{"formula": "tetragonal Sr3Hg2", "sg": "P4/mbm", "case": "(310)-oriented surface, outermost layer Hg, subsurface Sr", "xc": "DFT-r2SCAN", "electron work function [eV]": 2.75}